DFT results

Within r2SCAN, amorphous Ti63Nb24La13 oxide (remark: a learned potential made the glass) is found to have a static relative permittivity of 27.9.
a-Si-N-H-C (27 at.% N, 24 at.% H and 11 at.% C, balance Si, 2.202 g/cm3) was studied in r2SCAN with HSE06's shift (remark: a learned potential made the glass; this method failed a lab check: refractive index), where its n at 633 nm equals 2.030.
a-Si0.68Mg0.26P0.06O1.77 was studied in r2SCAN+rVV10 (remark: a learned potential made the glass), where its density equals 2.504 g/cm3, its Young's modulus equals 75.5 GPa, its average cation coordination number equals 4.14, its average bond distance equals 1.728 Å and its formation energy equals -2.92 eV per atom.
Within r2SCAN with HSE06's shift, amorphous Si46B30P24 oxide (remark: a learned potential made the glass) is found to have a theoretical Tauc gap of 7.77 eV and a n at 633 nm of 1.483.
amorphous Ge28As27S31Te14 was studied in r2SCAN with HSE06's shift (remark: a learned potential made the glass), where its n at 1550 nm equals 3.172.
a-Si0.84Sr0.16O1.84 was studied in HSE06 (remark: a learned potential made the glass), where its theoretical Eg (with band tails) equals 5.26 eV.
amorphous As37Ge11.5Sb10Se41.5 was studied in r2SCAN+D3 (remark: a learned potential made the glass), where its formation energy equals -0.0452 eV per atom.
amorphous La81Al19 oxide was studied in r2SCAN+rVV10 (remark: a learned potential made the glass), where its density equals 5.822 g/cm3, its Young's modulus equals 88.8 GPa, its average cation coordination number equals 6.09, its average bond distance equals 2.380 Å and its formation energy equals -3.60 eV per atom.
a-Ga0.54In0.26Zn0.2O1.4 was studied in r2SCAN with HSE06's shift (remark: a learned potential made the glass), where its n at 633 nm equals 1.985.
a-B0.45Si0.32P0.23O1.89 was studied in r2SCAN+rVV10 (remark: a learned potential made the glass), where its density equals 2.194 g/cm3, its Young's modulus equals 43.8 GPa, its average cation coordination number equals 3.65, its average bond distance equals 1.504 Å and its formation energy equals -2.60 eV per atom.
a-In0.63Sn0.31Ga0.06O1.66 was studied in r2SCAN with HSE06's shift (remark: a learned potential made the glass), where its n at 633 nm equals 2.116.
a-Al0.4Hf0.3Si0.3O1.8 was studied in r2SCAN (remark: a learned potential made the glass), where its static relative permittivity equals 9.58.